Simulation summary

At the MACE-MPA-0 (machine-learned potential) level, ZrTiNi4Si4 (Cmmm) shows a G<sub>VRH</sub> of 83.76 GPa, an E<sub>Hill</sub> of 215.9 GPa, a Γ-point frequency of the computational cell's topmost phonon branch of 466.0 cm^-1, an enthalpy of mixing ΔH<sub>mix</sub> from the I4/mmm end members ZrNi<sub>2</sub>Si<sub>2</sub> and TiNi<sub>2</sub>Si<sub>2</sub> of -2.632 meV per atom, a polycrystalline Poisson's ratio ν (Hill average) of 0.289 and an aggregate compressional wave velocity V<sub>P</sub> of 6.851 km s⁻¹.